Simulation summary

According to HSE06 ΔSCF on r²SCAN+rVV10 geometries, a surface Zr atom (bonded to 6 O, and to O of the adsorbate; 1.6 Å below the adsorbate-free surface's top heavy atom) beside intact adsorbed Mo(CO)6 on ZrO<sub>2</sub>(-111) (monoclinic, hydroxylated, bridging OH at 4.5 nm⁻²) (θ = 0.75 nm⁻²) (remark: its lab check passed, but had no case like this; its calibration, in a metal, may not carry over; less sure for a transition metal in a compound) has a Zr 3d5/2 BE (vs. E<sub>vac</sub> of the adsorbate-free surface, one-point calibration to experiment) of 185.92 eV.